Simulation summary

Ni2LiS4 (Fd-3m, cubic) by PBE (remark: doubtful) -> near-Fermi-level density of states (DOS, window half-width ≈ 0.4 eV) 0.525 states/eV per atom
Ti2SeTe3 (P21/m, monoclinic), fixed Mo2SeTe3 cell by rev-vdW-DF2 -> near-Fermi-level density of states (DOS, window half-width ≈ 0.4 eV) 0.547 states/eV per atom
VInSe4 (P21/c, monoclinic), ferromagnetic by PBEsol -> near-Fermi-level density of states (DOS, window half-width ≈ 0.4 eV) 0.525 states/eV per atom, spin polarization P close to the Fermi level 13.22 %, maximum local spin moment 1.436 Bohr magnetons
InBP2 (P3m1) by r²SCAN+D4 -> near-Fermi-level density of states (DOS, window half-width ≈ 0.4 eV) 0.364 states/eV per atom
SnZrHfSiSe8 (Pmmm, orthorhombic) by PBEsol -> near-Fermi-level density of states (DOS, window half-width ≈ 0.4 eV) 0.275 states/eV per atom
Al2B4N5As (P3m1, trigonal) by LDA -> near-Fermi-level density of states (DOS, window half-width ≈ 0.4 eV) 0.152 states/eV per atom
YCr5Fe7 (Imm2) by PBE (remark: doubtful) -> near-Fermi-level density of states (DOS, window half-width ≈ 0.4 eV) 1.089 states/eV per atom, spin polarization P close to the Fermi level -4.81 %, maximum local spin moment 1.846 Bohr magnetons
Mn2AsCl (P4mm, tetragonal), -1.2% (001) biaxial strain by rev-vdW-DF2 (remark: doubtful) -> near-Fermi-level density of states (DOS, window half-width ≈ 0.4 eV) 0.404 states/eV per atom
FeTe (Cmcm, orthorhombic) by PBEsol (remark: not the ground state) -> near-Fermi-level density of states (DOS, window half-width ≈ 0.4 eV) 1.320 states/eV per atom, maximum local spin moment 1.393 Bohr magnetons; vs experiment: FeTe (P4/nmm): ordered moment = 2 μB (for Fe, approximate value, slight excess Fe, neutron diffraction)
pyrite-type PdSe2, -1% strain applied along the [111] axis by SCAN -> near-Fermi-level density of states (DOS, window half-width ≈ 0.4 eV) 0.533 states/eV per atom
NbTaO4 (Pmmm, orthorhombic) by PBEsol -> near-Fermi-level density of states (DOS, window half-width ≈ 0.4 eV) 0.424 states/eV per atom, Voigt–Reuss–Hill shear modulus 102.8 GPa, Young's modulus E in the Hill approximation 272.7 GPa, ν_VRH 0.327, polycrystalline P-wave velocity 7.059 km s⁻¹, transverse elastic wave velocity in the polycrystal 3.582 km s⁻¹
IrPt3Ni4Si8 (Pm), -0.8% uniaxial strain along [100] by SCAN -> near-Fermi-level density of states (DOS, window half-width ≈ 0.4 eV) 0.251 states/eV per atom